First-principles data

PBE0-D3(BJ) on r2SCAN+rVV10 geometries gives the reaction B-C + HF → B-F + H-C of one molecule with one B-C bond in Si28B24N54C8H10 model of amorphous SiBCN with 8 at.% hydrogen (for a single 1.59 Å bond selected for its low transition-state energy, attacked B coordinated by 2 N and 1 C, leaving C by 3 B and 1 Si at 99°, 116° and 126° to that bond) (remark: the same calculation in r2SCAN+rVV10 missed its lab check on reaction energies; the glass is a bond-switching model; this glass's gap and easiest reactions may be those of defects) a ΔEr with respect to the isolated gas molecule and the empty glass host (exothermic if < 0) of -2.00 eV. LAK on r2SCAN geometries gives an O atom (bonded to 2 In and 1 Zn; to 3 In and 1 Zn without the defect; 2.07 Å from the defect) at interstitial H (charge -1; as a hydroxyl; nearest metals In at 2.4 Å, In at 2.6 Å, Zn at 2.6 Å, In at 2.6 Å and In at 3.3 Å) in amorphous In-Ga-Zn-O (In:Ga:Zn = 2:1:1) (remark: such values missed their lab check; a learned potential made the glass; it may ionize in a larger cell; metals trap two of the electrons, and in HSE06 such forms are almost never as stable as charge +1) a ¹⁷O QCC (C_Q) of 2.45 MHz. RPBE on rescaled rev-vdW-DF2 geometries predicts that outward diffusion of O at the Al/Ni-terminated NiAl(110) surface (the most weakly bound atom of an adsorbed layer of 10.0 O atoms/nm² (7 per cell), with the others left on the surface, from its most stable site up to 2.15 Å deep to that on the surface) (remark: not checked against measurements; the saddle leads to a state with another adatom moved) has an overall energy barrier without zero-point correction of 0.75 eV. RPBE//rev-vdW-DF2 gives SiIN(CH3)2* → SiN(CH3)2* + I* on the Si-terminated tetragonal WSi2(112) surface (remark: not checked against measurements) an energy of reaction with all species adsorbed separately of -0.28 eV. rev-vdW-DF2 predicts that the reaction SiN(C(CH3)(NCH3))(CH3)* → Me-amd* + Si* on Si-terminated MnP-type RhSi(011) (axes b < a < c) (Me-amd: N,N'-dimethylacetamidinate) has a N-Si separation at the saddle point for the dissociating bond of 2.18 Å, an abs(ν_imag) at the TS, rigid slab of 118 cm⁻¹, a net Bader charge of the adsorbate at the transition state of -0.09 e and a ZPE correction to Ea,fwd of -0.04 eV. r2SCAN+rVV10 predicts that a shorted capacitor of polar (Pca21) Hf0.5Zr0.5O2 (001) between Al(111) electrodes (8 cation planes thick, ordered alloy, fcc Al strained to fit the film, abrupt single-domain model, polarization counted from cubic fluorite, planes counted from the interface that the polarization points away from) (remark: not checked against measurements; the electrode is strained by up to 6.9%) has a cation ⟨q_Bader⟩ in cation layer 1 of 2.60 e, a cation ⟨q_Bader⟩ in cation layer 2 of 2.67 e, a cation ⟨q_Bader⟩ in cation layer 3 of 2.67 e, a cation ⟨q_Bader⟩ in cation layer 4 of 2.67 e, a cation ⟨q_Bader⟩ in cation layer 5 of 2.67 e and a cation ⟨q_Bader⟩ in cation layer 6 of 2.67 e. DLPNO-CCSD(T)/CBS//B3LYP-D4 plus ωB97M-V/SMD solvation gives the aqueous hydrolysis of [B(OH)F2-F]⁻ at its B–F bond with the help of HF (3 additional explicit H₂O, etchant at 1 mol L⁻¹, alternative pathway (direct, no adduct) rather than the lowest found) (remark: this method missed its lab check) a ΔG‡(25 °C, largest rise from reactants or any earlier minimum) of 90.2 kJ/mol. DFT (LDA) predicts that w-Al0.75Sc0.25N with 8.33% P on the anion sublattice (fully relaxed, single Al36Sc12P4N44 SQS, single domain) (remark: the same calculation in r2SCAN+rVV10 missed its lab check) has a piezoelectric strain coefficient d33 of 16.4 pm/V, a piezoelectric strain coefficient d31 of -5.6 pm/V, a piezoelectric strain coefficient d15 of -2.6 pm/V and an effective piezoelectric coefficient d33,f of a clamped film along c of 10.71 pm/V. ωB97M-V/C-PCM//B3LYP-D4 predicts that the aqueous Hf(OH)3-OHf(OH)3 + HCl reaction (Hf–O cleavage, HfO2 cluster model) (with 3 extra waters treated explicitly, 1 mol L⁻¹ preassembled etchant, metal first coordinates the incoming group) (remark: this method missed its lab check; the metal has fewer neighbors than in many solids, so may react far more easily than its film; the metal may hold too few waters; ωB97M-V's barriers on metals are below measured ones; forms with a further bridge, which can be much lower, were left out) has a ΔG‡(25 °C, largest rise from reactants or any earlier minimum) of 61.7 kJ/mol and a log₁₀(k_TST/s⁻¹) per bond (25 °C, [preassociated etchant] = 1 M) of 2.0. scalar-relativistic LDA predicts that the Cu–Cd pair (neutral atoms, isolated) (lowest electronic state found, relative to the separated-atom limit) (remark: not checked against measurements) has an energy relative to the separated atoms at R = 1.3 Å of 38.62 eV, an energy relative to the separated atoms at R = 1.4 Å of 24.02 eV, an energy relative to the separated atoms at R = 1.5 Å of 14.74 eV, an energy relative to the separated atoms at R = 1.6 Å of 8.804 eV, an energy relative to the separated atoms at R = 1.8 Å of 2.559 eV and an energy relative to the separated atoms at R = 2 Å of 0.058 eV. ωB97M-V without VV10//ωB97X-D3(BJ) predicts that gaseous Sn(hmds) (name: (bis(trimethylsilyl)amido)tin) (remark: not checked against measurements) has a mean static electronic polarizability ⟨α⟩ of 26.2 Å3. r2SCAN+rVV10 predicts that one ruthenium atom on an unsupported 1H-WS2 monolayer with two neighbouring sulfur vacancies on the upper side (at the transition state for crossing the sheet) has an out-of-plane position relative to the sheet centre plane of 0.47 Å, an electrons lost by Ru according to Bader charge analysis of -0.07 e, an atomic moment of ruthenium by Hirshfeld analysis of 0.00 μB, a total spin magnetic moment of 0 μB, a nearest-neighbor Ru–S distance of 2.33 Å and a nearest-neighbor Ru–W distance of 2.38 Å. HSE06 on r2SCAN geometries predicts that an H atom (neighbours Zn at 1.63 Å (which has 3 O), Zn at 1.65 Å (3 O), In at 2.40 Å (3 O); nearest O at 2.45 and 2.72 Å) at an O vacancy holding one H (charge -1; as H on metal; the missing O was bonded to 2 In and 2 Zn; nearest metals Zn at 2.0 Å, Zn at 2.1 Å, In at 2.1 Å, In at 2.3 Å and In at 3.7 Å) in amorphous In-Ga-Zn-O (In:Ga:Zn = 5:1:6) (remark: such values missed their lab check, which had only other elements; a learned potential made the glass; metals trap two of the electrons, and in HSE06 such forms are almost never as stable as charge +1; includes a lasting rearrangement of the glass) has a ²H quadrupole coupling C_Q (eQV_zz/h) of -0.055 MHz and an EFG asymmetry parameter η of 0.76. transition-state theory on rev-vdW-DF2//r2SCAN+rVV10 gives the reaction O-H* + AlMe2(OiPr) → O-AlMe2* + iPrOH (AlMe2(OiPr) = isopropoxodimethylaluminium) on OH-terminated amorphous SiO2 (4.1 OH nm⁻²) (in-plane cell area 1.45 nm², pressure of the gas 10 Pa) (remark: this method missed its lab check on sticking probabilities; an upper limit; no saddle was found; one patch of a glass that a learned potential made; the slab has a lower form) a lg(r_net / s⁻¹) per site, competing pathways excluded, T = 150 °C of 4.4, a lg(r_net / s⁻¹) per site, competing pathways excluded, T = 250 °C of 4.3, a lg(r_net / s⁻¹) per site, competing pathways excluded, T = 350 °C of 4.3 and a lg(r_net / s⁻¹) per site, competing pathways excluded, T = 450 °C of 4.3. ωB97M-V//ωB97X-D3(BJ) predicts that the gas-phase dissociative ionization e⁻ + SnO(OH) → SnO⁺ + OH + 2 e⁻ (remark: not checked against measurements) has a thermochemical threshold at 0 K of 11.45 eV. B2GP-PLYP-D3(BJ)//ωB97X-D3(BJ) gives the gas-phase dissociative electron attachment e⁻ + MnCp2 → MnCp + Cp⁻ (remark: not checked against measurements; a ground state's spin is unsure) a thermochemical threshold at 0 K of 0.95 eV. DFT-r2SCAN predicts that the N_Ga defect in gallium(III) nitride (charge +1, C3v symmetry, local vibrational mode: the 5th highest of 5, 2-fold degenerate, in a phonon gap) has a modal KE fraction (N neighbor, 1.48 Å from defect N) of 0.20, a modal KE fraction (N neighbor, 1.49 Å from defect N) of 0.19, a modal KE fraction (N neighbor, 1.51 Å from defect N) of 0.18 and a KE(defect N)/KE(mode) of 0.17. LC-ωPBE-D3(BJ)/SMD//B3LYP-D4 predicts that Si–Si bond rupture on H₂O attack in aqueous medium (silicon represented by the cluster SiH2(OH)–SiH(SiH3)2) (microsolvated by 3 additional waters, in pure water, direct adduct-free channel) (remark: this method missed its lab check) has a ΔG‡(25 °C, largest rise from reactants or any earlier minimum) of 96.9 kJ/mol and a log10 of the pseudo-first-order Eyring rate constant per bond in s⁻¹ at 25 °C in pure water of -4.2. DFT-PBEsol predicts that Co–Si vacancy pair in cobalt disilicide (space group Fm-3m, cubic) (remark: the same calculation in r2SCAN missed its lab check on diffusion in compounds) has an effective E_f of the defect in stoichiometric material at 300 °C of 3.05 eV. r2SCAN + T-matrix and Boltzmann transport gives the La_Al defect in alpha-aluminium oxide (neutral charge state, relaxed off-site La, defect density 1e20 cm^-3, orientation-averaged) (remark: this method missed its lab check; may not be converged in the phonon mesh) a lattice thermal conductivity at 300 K with a boundary scattering length of 20 nm of 10.3 W/m·K, a lattice thermal conductivity at 300 K with a boundary scattering length of 100 nm of 15.4 W/m·K and a lattice thermal conductivity at 300 K with a boundary scattering length of 1000 nm of 21.6 W/m·K. RPBE-D3//r2SCAN+rVV10 predicts that Ru(EtCp)2 adsorbed on fluorinated wurtzite ZnO(10-10), with 11.9 F per nm² (intact molecule, surface coverage 0.50 nm^-2) (remark: not checked against measurements; the surface is metastable, as it has a lower form; a bond of the surface opens) has an adsorption energy E_ads (negative = exothermic) of -1.40 eV. r2SCAN-D4//ωB97X-D3(BJ) gives the gas-phase dissociative electron attachment e⁻ + Sn(CH2SiMe3)Cl3 → Sn(CH2SiMe3)Cl2⁻ + Cl (remark: not checked against measurements) a thermochemical threshold at 0 K of 0.63 eV. PBE0-D3(BJ) on r2SCAN+rVV10 geometries gives the reaction Al-N + H2 → Al-H + H-N of one molecule with one Al-N bond in amorphous AlN network (a single bond of length 2.09 Å selected for low TS energy, target Al bound to 4 N, departing N bound to 4 Al at 107°, 107° and 130° from the bond) (remark: the same calculation in r2SCAN+rVV10 missed its lab check on reaction energies; a learned potential made the glass; other bonds change too; the search is unsure in glasses with a metal; the molecule falls apart with no barrier) a ΔEr with respect to the isolated gas molecule and the empty glass host (exothermic if < 0) of -0.28 eV. scalar-relativistic r2SCAN predicts that an isolated pair of neutral Rb and Ta atoms (lowest electronic state found) has a HOMO energy at 2.4 Å of -2.90 eV, a HOMO energy at 2.6 Å of -2.81 eV and a HOMO energy at 2.8 Å of -2.66 eV.